DFT results

Crystal  Symmetry  System  Theory  Result
NaCaBiSnTe4  Pmmm  -  r2SCAN+rVV10  D_calc 5.95 g cm⁻³; cohesive energy 3.24 eV/atom; N(EF) 0.121 per eV per atom
GeMoO4  C2/m  -  r2SCAN  D_calc 6.34 g cm⁻³; decomposition energy ΔEd (compound minus competing phases) 26 meV atom⁻¹; cohesive energy 5.42 eV/atom
Al6Mn4Ni5Ge3O24  C2/m, #12  -  r2SCAN  ΔHf -2.24 eV/atom
YIrW3O12  R-3  start: HSE06  GW (G0W0@HSE06)  calculated band-gap energy 4.79 eV